{"formula": "In2AlGaNSb3", "sg": "Pmm2", "xc": "HSE06", "remark": "doubtful: the cell and its end members may not have kept one structure", "energy of mixing from In2Al2NSb3 and In2Ga2NSb3 in the Pmm2 structure [meV/atom]": 35.46}